First-principles data

At the rev-vdW-DF2//r2SCAN+rVV10 level, an inhibitor layer of tris(dimethylamino)(methyl)silane (bound by SiMe(NMe2)3 → SiC7H20N3* + ½ H2) on clean TiN(100) (lateral cell area: 1.78 nm²) (remark: r2SCAN+rVV10 missed its lab check on layers' densities and losses; its electronic state is in doubt; this layer may not form) shows an areal density at saturation (limit: no sites left, or further molecules bound more than 0.5 eV less strongly than the first) of 1.1 molecules per nm².